At the GW (G₀W₀@LDA) level, ordered Ga0.5Al0.5N (space group P3m1) shows a calculated bandgap of 4.36 eV.

At the DFT-LDA level, In2GaSe2S2 (space group P3m1) (at 8 GPa) shows a calculated bandgap of 0.00 eV.